formula	symmetry	functional	auxiliary-field quantum Monte Carlo correction to the cohesive energy [eV per atom]
Mg2ScN2H	R3m	AFQMC on cohesion (against r2SCAN)	-0.07
Se2S	C2	AFQMC on cohesion (against r2SCAN+rVV10)	-0.09
magnesium zinc gallium nitride (MgZn2GaN3)	R3m	AFQMC on cohesion (against r2SCAN)	0.02
cubic antiperovskite Ca3PN	-	AFQMC on cohesion (against r2SCAN)	-0.23
Y2ScZrO5N	P-6m2	AFQMC on cohesion (against r2SCAN)	-0.01
MgHgSi2P4	I-4	AFQMC on cohesion (against r2SCAN)	0.09
β-Be3N2	-	AFQMC on cohesion (against r2SCAN)	-0.13
lithium beryllium nitride (LiBe4N3)	P3m1	AFQMC on cohesion (against r2SCAN)	-0.11
sodium lithium sulfide (NaLiS)	P4/nmm	AFQMC on cohesion (against r2SCAN+rVV10)	-0.01
Be3SiB2	I-42d	AFQMC on cohesion (against r2SCAN)	-0.23
CuBSeS	I212121	AFQMC on cohesion (against r2SCAN)	-0.01
BaPoO3	R3c	AFQMC on cohesion (against r2SCAN)	-0.03
MgAl2TeSe3	R3m	AFQMC on cohesion (against r2SCAN+rVV10)	-0.09